Calculated properties

Task: estimate the ωB97X-D3(BJ) result for gaseous AlMe2(dmae) (name: (2-dimethylaminoethoxo)dimethylaluminium).
Answer: smallest angle subtended at aluminum by its carbon and oxygen neighbours 116 degrees, ∠(C–Al–O)_max 117 degrees and angle between the Al–N and Al–O bonds 88 degrees